Calculated properties

At the r²SCAN level, Ce2Si2O7 (space group P21/c) (remark: the magnetic order is undecided) shows a magnetic moment of 0.18 μB per atom.
At the r²SCAN level, the neutral silicon vacancy (V_Si) in O4SiTi (space group #216) (Si-rich chemical potentials) shows a defect formation enthalpy ΔHf of 14.09 eV.
According to r2SCANh, AuRbTe (space group #51) has an enthalpy of formation of -0.82 eV/atom.
At the r²SCAN level, Al5Cu2Th (space group #71) shows a crystal density of 6.01 g cm⁻³, a ΔE vs. competing phases of 8 meV per atom, a cohesive energy (E_coh) of 4.33 eV/atom and a density of states at the Fermi energy of 0.33 per eV per atom.
At the PBEsol level, Sc5ZrN4 (space group Cm) shows a magnetic moment of 0.00 μB per atom.
According to r²SCAN, B4CoMn3 (101) (space group #6) (remark: on the Co side of (101), O next to Mn, H to Co and Mn) has a ΔE‡_diss(H2O*, r²SCAN) of 0.29 eV.
According to G₀W₀@r2SCAN (with r2SCAN's spin-orbit coupling added), pyrochlore O7Ti2Y2 has a smallest direct bandgap in single-shot GW (G₀W₀) with spin–orbit effects of 4.83 eV and a calculated Eg,dir − Eg (G0W0+SOC) of 0.02 eV.
According to r²SCAN, Al2Hf (100) (space group #227) has a work function Φ of 3.84 eV.
At the revTPSS level, interstitial nitrogen (N_i) in Hf2N4Ti3 (space group #164) shows a binding energy (BE) of one additional N atom of 2.95 eV, an effective volume of one added nitrogen atom of 1.7 Å3 and a difference in total cell magnetic moment (with minus without one interstitial N atom) of 0.00 μB.
According to HSE06, Aurivillius-phase Bi2O9SrTa2 (space group #36) has a calculated smallest direct band-gap energy Eg,dir of 3.78 eV and a calculated Eg (with SOC) of 3.77 eV. As measured, it has a band gap of 3.94 eV (photoconductivity).
At the revTPSS level, Rh31W (space group #221) shows a magnetic moment of 0.00 μB per atom.
According to r²SCAN, AlAs3Ba3 (001) (space group #64) has a surface energy γ of 0.36 J/m^2.
According to the study of a defect (r2SCAN+rVV10, against HSE06's band edges), interstitial H in Bi2GeS4 (space group R-3m) has a mid-gap defect formation energy in the most favourable chemical-potential limit of 0.69 eV.
At the r²SCAN level, Ge3Se2Te (space group #156) shows an ε_elec from r2SCAN of 28.99.
At the r²SCAN level, Al2Co3Fe (11-20) (space group #164) shows a surface energy γ of 2.43 J/m^2.
At the r2SCAN+rVV10 level, Ba2Ni3 (space group #164) shows a specific surface energy of the easiest face in its most favourable termination of 0.34 J/m^2 and a work function ϕ of the energetically favoured termination of the easiest-to-form crystal face of 2.80 eV.